[r2SCAN+rVV10] α-quartz SiO2(0001) with 9.7 F per nm², etch step (*O)SiF3 + HCl(g) → *OH + SiClF3(g) (HCl breaking the last Si-O back bond; once the site has reacted with 1 HF), 1.44 nm² cell (remark: charges from the smooth valence density): AIM atomic charge of the reacting O at the TS geometry = -1.55 e, AIM atomic charge of the reacting Si at the TS geometry = 3.25 e, AIM atomic charge of the reacting Cl at the TS geometry = -0.61 e, AIM atomic charge of the reacting H at the TS geometry = 0.58 e